Computed values

Q: What does PBEsol give for Ru$_{4}$AgPt$_{3}$Al$_{8}$ (I4/mmm, tetragonal)?
A: The average volume per atom is 14 A^3/atom.

Task: estimate the AM05 result for Mo$_{4}$Cr$_{3}$WMn$_{4}$In$_{4}$ (P-43m, cubic).
Answer: electronic density of states near the Fermi level (within about 0.4 eV) 0.963 states/eV per atom, electron spin polarization in an energy window around E$_{F}$ -36.89 % and largest atomic spin magnetic moment 1.422 Bohr magnetons